Simulation summary

When the reaction SiH4* → SiH3* + H* on Si-terminated TaSi2(10-12) precovered with 11.8 Si per nm² (1.53 nm² cell) is calculated with RPBE//rev-vdW-DF2, the reverse activation barrier from the separately adsorbed products is 1.74 eV and the E_TS − E(gas-phase reactant) is 0.70 eV.

We ran r²SCAN+rVV10//rev-vdW-DF2 on the CO adsorbate on the silicon-terminated (111) face of NiSi₂ already covered by 15.6 additional silicon atoms per square nanometer (1.15 nm² cell) (remark: the same calculation in rev-vdW-DF2 missed its lab check on clean surfaces; it binds differently on the clean surface) and found that its coverage-induced change in adsorption energy from the clean surface (positive if weaker) is 0.19 eV.

We ran r²SCAN on an H atom (neighbours Zn at 1.84 Å (which has 3 O), Zn at 1.88 Å (3 O), In at 2.08 Å (5 O); nearest O at 2.89 and 3.02 Å) at an O vacancy holding two H (charge +2; as one H on metal and a hydroxyl; the missing O was bonded to 1 In and 2 Zn; nearest metals Zn at 1.9 Å, Zn at 2.0 Å, In at 2.1 Å, In at 3.3 Å and Ga at 3.4 Å) in amorphous In-Ga-Zn oxide (In:Ga:Zn = 3:1:2) (remark: such values missed their lab check, which had only other elements; a learned potential made the glass) and found that its C_Q (e²qQ/h) of ²H is -0.030 MHz and its η_Q is 0.46.

When the protonolysis reaction NbCl₅(g) + HBr(g) → NbBrCl₄(g) + HCl(g) is calculated with ωB97M-V//ωB97X-D3(BJ), the κ_Eck at 100 °C for the highest-lying TS is 1.3, the κ_Eck at 200 °C for the highest-lying TS is 1.2, the κ_Eck at 300 °C for the highest-lying TS is 1.1 and the κ_Eck at 400 °C for the highest-lying TS is 1.1.

We ran BEEF-vdW on rescaled rev-vdW-DF2 geometries on F in-diffusion at Ni/Si-terminated NiSi(111) (axes b < a < c, the most weakly bound atom of an adsorbed layer of 5.2 F atoms/nm² (4 per cell), with the others left on the surface, from its most stable site on the surface to that up to 2.15 Å deep) (remark: not checked against measurements; a whole plane shifted sideways, so it may depend on the slab's size; the saddle leads to a state with another adatom moved) and found that its overall electronic energy barrier (w/o ZPVE) is 4.17 eV.

When the gas-phase ion-pair formation e⁻ + SnCl2(OiPr) → SnCl2⁻ + OiPr⁺ (rearranged) + e⁻ is calculated with CCSD(T)//ωB97X-D3(BJ) (remark: not checked against measurements), the thermochemical threshold at 0 K is 5.57 eV.

When the aqueous equilibrium [Ce(H2PO4)2(H2O)6]⁺ + H2PO4⁻ ⇌ [Ce(H2PO4)3(H2O)6] (ligand, in any protonation state: phosphate) is calculated with LC-ωPBE-D3(BJ)/SMD//B3LYP-D4 with no outer waters (remark: the same calculation in ωB97M-V/SMD missed its lab check; the method's mean absolute error on like measurements is 10.4 log units), the log10 of the complex formation constant at 25 °C is 3.5.

When the reaction C=C + HCl → C(Cl)-CH of one molecule with one C=C bond in hydrogenated amorphous carbon (a-C:H) with 36% H (modelled as C96H54) (at one 1.32 Å bond picked as typical, with the attacked C bonded to 3 C, and the double bond's other C to 3 C at angles of 116° and 126° to the bond) is calculated with r²SCAN+rVV10 (remark: this method missed its lab check on reaction energies; the glass is a bond-switching model), the ΔE_rxn (vs. free molecule + empty glass, negative = favourable) is 1.62 eV.